Calculations on a free-standing (100) film of 6 cation layers cut from antipolar orthorhombic (Pbca) Hf0.5Zr0.5O2 (indexed on a 10.0 × 5.2 × 5.1 Å cell, Hf and Zr in alternate planes, with 1 NH3 taken up on each face per 27 Å² cell) with LDA on r2SCAN+rVV10 geometries (remark: not checked against measurements; the bare film is only metastable) yield a ΔE per adsorbed NH$_{3}$ with respect to the clean film (negative when adsorption is favored) of -1.867 eV.